Calculated properties

A Co atom occupying a Zn lattice site in cubic zinc telluride was studied in r²SCAN+rVV10, where its nearest-neighbour distance dNN of Co (neighbour: Te), charge 0 equals 2.60 Å, its off-centre displacement of the Co atom at charge 0 equals 0.05 Å, its nearest-neighbour distance dNN of Co (neighbour: Te), charge -1 equals 2.56 Å and its off-centre displacement of the Co atom at charge -1 equals 0.10 Å.